Simulation summary

DFT (PBEsol) predicts that monoclinic Mg3MoN4 (C2/m, No. 12) has an atomic volume of 12 Å^3/atom.
PET-OMat-S (machine-learned potential) gives monoclinic Ni6Ga2Cd (C2/m, No. 12) an atomic volume of 13 Å^3/atom.